DFT results

Task: estimate the detailed balance with unit sticking on r2SCAN+rVV10//rev-vdW-DF2 result for Al(CH2CHCH2)(CH3)2 adsorbed on Al/Co-terminated CoAl(110) (remark: the same calculation in rev-vdW-DF2 missed its lab check on binding energies; a bond is so stretched that an adsorbate may be little more than its pieces; some starts fell apart, so it may be short-lived; the slab's lower magnetic state isn't used).
Answer: log10 of the desorption rate constant in s⁻¹ (200 °C) -12.7, log10 of the desorption rate constant in s⁻¹ (300 °C) -7.3 and log10 of the desorption rate constant in s⁻¹ (400 °C) -3.5

Task: estimate the rev-vdW-DF2//r2SCAN+rVV10 result for the reaction O(surface) + 2 HCl(g) → 2 Cl(surface) + H2O(g) on originally bare rutile-type SnO2(110) slab with 0.8 O nm⁻² removed and 2 Cl added in place of each (surface area of 1.29 nm² per cell) (remark: not checked against measurements; sensitive to the slab's thickness).
Answer: mean reaction energy (from zero up to this coverage) -1.99 eV

Task: estimate the r2SCAN with HSE06 band edges result for a selenium atom occupying an oxygen lattice site (Se(O)) in polar orthorhombic HfO2 (space group #29) (4a site, nearest neighbours 3 Hf + 1 O, d_avg = 2.21 Å) (remark: such peaks were too low in GaN).
Answer: emission peak if radiative (electron capture at charge +2) 1.51 eV

Q: What does LAK on r2SCAN geometries give for a Ga atom (bonded to 4 O; 3.05 Å from the defect) at interstitial H (charge -1; as a hydroxyl; nearest metals Ga at 2.3 Å, In at 2.6 Å, Zn at 3.0 Å, Ga at 3.1 Å and In at 3.1 Å) in amorphous InGaZnO4 of low density (4.75 g/cm³) (remark: such values missed their lab check; a learned potential made the glass; metals trap two of the electrons, and in HSE06 such forms are almost never as stable as charge +1)?
A: The quadrupole coupling C_Q of ⁷¹Ga is -13.8 MHz.

Task: estimate the r2SCAN+rVV10 result for oxygen-deficient Al-doped rutile TiO2 (2 Ti-site Al and 1 O vacancy in 8 f.u.) (lowest arrangement found, (100) film at 0% biaxial strain, space group Cm, the ideal rutile cell's axes) (remark: not checked against measurements).
Answer: lattice constant a 4.534 Å, lattice constant b 4.534 Å, lattice constant c 2.954 Å, volume per formula unit 30.35 Å³ and largest deviation of a cell angle from 90° 1.7 degrees

Task: estimate the hybrid DFT (HSE06) result for Cl_i in a-In-Zn-O (In:Zn = 1:2) (at a site where it rests at charge -1 as a chloride ion, with Cl bonded to Zn at 2.47 Å, Zn at 2.50 Å, Zn at 2.61 Å, In at 2.65 Å, Fermi level at the conduction band minimum, against ½Cl2) (remark: a learned potential made the glass; not checked against measurements; one site in one model).
Answer: formation energy (charge -1) -1.01 eV

Q: What does RPBE give for a near-interface Ge dangling bond backed by three Ge, SiO2 on Ge(001) (1.1 Å into the Ge from interface 2, total charge 0, reaction: Ge• + H2 → Ge-H + H) (remark: one path at one site in one model; a doubtful saddle; no saddle lies above both ends; not checked against measurements)?
A: The energy of the transition state relative to the neutral dangling bond alone and H2 in the gas is 1.84 eV.

Task: estimate the r2SCAN+rVV10 result for a free-standing brookite TiO2 nanosheet with (010) faces and 6 cation layers (9.2 x 5.4 x 5.1 Å reference cell for hkl, uncovered surfaces) (remark: not checked against measurements).
Answer: surface stress along the cell's 5.12 Å edge (positive if tensile) 0.74 N/m, surface stress perpendicular to the cell's 5.12 Å edge (positive if tensile) -2.24 N/m and magnitude of the shear surface stress along the cell's 5.12 Å edge 0.00 N/m